Computed values

According to DFT-r2SCAN, monoclinic Al₃C₃Mn₄Sc₂ [C2/c, No. 15] has a C11 of 254 GPa, a C12 of 36.7 GPa, a C13 of 44.5 GPa, a C22 of 274 GPa, a C23 of 47.0 GPa and a C33 of 250 GPa.

At the r2SCAN shifted to the HSE06 gap level, hexagonal Ce₃GeNaS₇ [P6₃, No. 173] shows a refractive index n (λ → ∞) of 2.30, a high-frequency dielectric constant ε∞ of 5.29, a RI at 589 nm of 2.38, a long-wavelength birefringence of 0.021, a refractive-index anisotropy at 589 nm of 0.028 and an Abbe value of 22.

At the DFT-r2SCAN level, monoclinic BiC₂CsO₆ [C2/c, No. 15] shows a conduction-band density-of-states effective mass of 5.8 m_e, a conduction band effective density of states Nc at 300 K of 3.5e+20 cm^-3, a gap to the next-higher conduction band of 0.10 eV, an effective hole mass of 11 m_e, a valence-band density-of-states effective mass of 10 m_e and a valence band effective density of states Nv at 300 K of 8e+20 cm^-3.

According to r2SCAN+U, triclinic CuGe₄Lu₂O₁₂ [P-1, No. 2] has an opposite-spin valence band edge below the VBM of 0.13 eV and an energy of the other spin channel's band edge above the conduction band minimum of 1.07 eV.